| compound | space group | functional | remark | result |
|---|---|---|---|---|
| Zr2Ta2NbCo | C2/m | r2SCAN meta-GGA | - | d_min(Zr–first shell) 3.055 angstrom; distance from zirconium to the furthest atom in its first coordination sphere 3.378 angstrom |
| Hf1 S2 Te4 Zr2 | Cm | r2SCAN+D3(BJ) | - | d_min(Zr–first shell) 2.540 angstrom; distance from zirconium to the furthest atom in its first coordination sphere 2.914 angstrom |
| Hf1 Mo1 N6 Zr4 | Pm | r2SCAN meta-GGA | - | d_min(Zr–first shell) 2.236 angstrom; distance from zirconium to the furthest atom in its first coordination sphere 2.367 angstrom |
| Al1 Hf1 N6 Zr4 | C2/m | r2SCAN meta-GGA | - | d_min(Zr–first shell) 2.042 angstrom; distance from zirconium to the furthest atom in its first coordination sphere 2.499 angstrom |
| Hf1 Mo4 O16 Zr1 | C2/m | DFT (PBEsol) | - | d_min(Zr–first shell) 2.068 angstrom; distance from zirconium to the furthest atom in its first coordination sphere 2.087 angstrom |
| Ir1 Ni1 Sn1 Zr1 | R3m | DFT (PBEsol) | doubtful: the cells may differ in a second way, such as a distortion that only some of them made, so their differences needn't come from the stated change | d_min(Zr–first shell) 2.741 angstrom |
| HfZr2O | C2 | r2SCAN meta-GGA | - | d_min(Zr–first shell) 2.265 angstrom; distance from zirconium to the furthest atom in its first coordination sphere 2.291 angstrom |
| Hf1 O8 Ti2 Zr1 | Cm | r2SCAN meta-GGA | - | d_min(Zr–first shell) 2.027 angstrom; distance from zirconium to the furthest atom in its first coordination sphere 2.138 angstrom |
| Zr8Co2N | C2/m | r2SCAN meta-GGA | - | d_min(Zr–first shell) 2.240 angstrom; distance from zirconium to the furthest atom in its first coordination sphere 2.603 angstrom |
| Hf1 Si8 Ti2 Zr1 | Pm | r2SCAN meta-GGA | - | d_min(Zr–first shell) 2.689 angstrom; distance from zirconium to the furthest atom in its first coordination sphere 2.882 angstrom |